Compound	Space group	System	Functional	Remark	Result
tetragonal Li$_2$ZnOSe	P4/mmm, tetragonal	-	PBE+U	-	minimum optical phonon frequency ω$_{min}$ at the Γ point (imaginary modes negative) -32.81 cm⁻¹
HgBeS2	P4/mmm	-	PET-OMAD-S (machine-learned potential)	-	minimum optical phonon frequency ω$_{min}$ at the Γ point (imaginary modes negative) -340.7 cm⁻¹
monoclinic HfSSe	P2/m, monoclinic	ε$_{biax}$ = +3% in the (100) plane	rev-vdW-DF2	-	minimum optical phonon frequency ω$_{min}$ at the Γ point (imaginary modes negative) 43.25 cm⁻¹
Cu2GaScO4	P-3m1	on the lattice of Cu2GaAlO4	PBEsol	-	minimum optical phonon frequency ω$_{min}$ at the Γ point (imaginary modes negative) 21.48 cm⁻¹; orientationally averaged electronic relative permittivity ε$_r$,∞ 6.545
tetragonal MoCSi	I4mm, tetragonal	(001)-plane biaxial strain: +1.6%, cell clamped out of plane	PET-OMat-S (machine-learned potential)	-	minimum optical phonon frequency ω$_{min}$ at the Γ point (imaginary modes negative) 173.8 cm⁻¹
cubic Pt$_2$MnGa	Fm$\bar{3}$m, cubic	same cell size and shape as Co$_2$MnGa	PET-OMat-S (machine-learned potential)	-	minimum optical phonon frequency ω$_{min}$ at the Γ point (imaginary modes negative) 163.4 cm⁻¹
tetragonal BaMg$_3$Al$_2$Nb$_2$O$_{12}$	I4mm, tetragonal	-	SevenNet-l3i5 (machine-learned potential)	-	minimum optical phonon frequency ω$_{min}$ at the Γ point (imaginary modes negative) -184.7 cm⁻¹
SiSn	P63mc	-0.5% biaxial strain in the (0001) plane	PBE	-	minimum optical phonon frequency ω$_{min}$ at the Γ point (imaginary modes negative) 47.43 cm⁻¹
AlB3N2P2	P-6m2	-	GFN1-xTB (tight binding)	doubtful: it relaxed to a cell whose proportions differ from the given one's by over 8%	minimum optical phonon frequency ω$_{min}$ at the Γ point (imaginary modes negative) -270.0 cm⁻¹
orthorhombic Hf$_2$TiO$_6$	Immm, orthorhombic	-	MACE-MPA-0 (machine-learned potential)	-	minimum optical phonon frequency ω$_{min}$ at the Γ point (imaginary modes negative) -123.2 cm⁻¹
trigonal MnZnOS	P3m1, trigonal	uniaxial strain ε = -1.5% along [0001]	SevenNet-l3i5 (machine-learned potential)	-	minimum optical phonon frequency ω$_{min}$ at the Γ point (imaginary modes negative) 78.28 cm⁻¹
orthorhombic CsGaOS	Pmm2, orthorhombic	-	PBE	-	minimum optical phonon frequency ω$_{min}$ at the Γ point (imaginary modes negative) 37.83 cm⁻¹